According to DFT-PBEsol, MgCl₂ (anhydrous magnesium chloride) (Pna2₁, orthorhombic) has an electron band mass of 0.45 m₀. At the DFT-PBEsol level, a (001) slab of Fe (elemental iron) (thickness ≈ 9 Å) shows a calculated energy band gap of 0.00 eV. According to MS2, a Ga-on-Ge substitution in Sn₃Ge₂SiN₈ (Imm2, orthorhombic) (1 of 4 replaced) has a maximum local spin moment of 0.098 μ_B. At the DFT-PBEsol level, the (001) facet of reidite (zirconium(IV) silicate) (I4₁/a, tetragonal) (13.1 Å slab) shows an electron affinity (EA) of 3.32 eV. At the DFT (LDA) level, a neutral missing Zr atom in AlB2-type zirconium boride (24-atom cell, B-rich growth conditions) (remark: doubtful: it includes the strain energy of another functional's geometry) shows an E_f of 3.34 eV. At the HSE06@PBE level, a two-dimensional structure of Hf₄Se₃S₅ (Cm, monoclinic) (2-layer slab) shows an IP of 6.36 eV. According to DFT-r2SCAN, an In-on-Ge substitution in TiGeO₄ (Cmmm, orthorhombic) (1 of 4 replaced) has an a of 6.505 Å, a lattice constant b of 6.460 Å, a unit-cell parameter c of 2.966 Å, an average nearest-neighbor distance at the 6-coordinate dopant site of 2.114 Å and a change in average atomic volume of 4.635 %. At the DFT-PBE level, the (111) surface of LaBi3 (Pm-3m) (5.8 Å film) shows a N(E) within ~0.2 eV of EF of 0.899 states/eV per atom. According to DFT-PBEsol, a Ge-on-Sn substitution in ilmenite-type zinc tin trioxide (R3̄, rhombohedral) (1 of 8 replaced) has a substitution energy E_sub of -0.15 eV. At the SevenNet-0+D3(BJ) (machine-learned potential) level, NaSbSeTe (Pmn2₁, orthorhombic) (remark: doubtful) shows an atomic volume of 28.1 Å^3/atom. According to WC, a neutral Ga interstitial in GaAlF₆ (R3̄, rhombohedral) (pure-element reservoirs, 32-atom supercell) (remark: doubtful: it includes the strain energy of another functional's geometry) has an E_f of 3.94 eV. According to DFT-PBEsol, a neutral missing Be atom in quartz-type beryllium difluoride (P3₁21, trigonal) (27-site supercell) has a net μ_spin per cell of 2 μ_B and a maximum local spin moment of 0.448 μ_B. At the DFT-PBE level, N substituting for C (next to 1 Hf and 3 Si) in HfSiC2 (R3m) (1 in 14) (remark: doubtful: it includes the strain energy of another functional's geometry) shows a substitution energy E_sub of -0.95 eV. According to RPBE, a neutral F interstitial in GaAlO3 (R32) (40-atom cell) has a net μ_spin per cell of 1 μ_B and a maximum local spin moment of 0.240 μ_B. According to PBE+D3(BJ), the (101̄0) facet of cadmoselite (cadmium(II) selenide) (7.6 Å slab) has an IP of 5.72 eV. Experiment gives CdSe (wurtzite, P63mc) an ionisation energy of 6.62 eV (photothreshold). According to DFT-PBEsol, a neutral O vacancy (site 1 of 5) in Y2HfSiO7 (Cm) (33-atom cell) has an average displacement of first-nearest-neighbor atoms away from the defect site of -0.024 Å and a maximum change in position of a host atom of 0.069 Å. At the MACE-MPA-0 (machine-learned potential) level, YNbO₄ (yttrium orthoniobate) (P2/c, monoclinic) shows a Debye temperature from elastic constants of 476.7 K. According to DFT-PBEsol, In5NP3As (Imm2) has a Debye temperature from elastic constants of 282.3 K. At the SevenNet-0 (machine-learned potential) level, the Ga₂NP (112̄0) surface (R3m, rhombohedral) (3.5 Å slab) shows a γ_surf of 0.31 J/m2. At the DFT-PBE level, the (311) facet of Co (cobalt metal) (Fm3̄m, cubic) (13.8 Å slab) shows a γ_surf of 2.56 J/m2. In experiments on Co (Fm-3m), the mean surface energy is 1.95 J/m² (solid at melting point). According to DFT-PBEsol, cubic rhenium(VI) oxide (Pm3̄m, cubic) has an a of 3.767 Å. Experiment gives it a = 3.734 Å (simple cubic). According to DFT-PBE, the B2 FeCo (110) surface (8.0 Å slab) has a N(E) within ~0.2 eV of EF of 0.687 states/eV per atom, a spin polarisation near the Fermi level of -55.35 % and a maximum local spin moment of 2.912 μ_B. According to DFT-PBE, Mg3ZnO4 (Pm-3m) has a low-frequency dielectric constant of 13.8. According to PET-MAD-S 1.6 (machine-learned potential), Sn₄Si₇Ge (Cm, monoclinic) has an atomic volume of 24.9 Å^3/atom.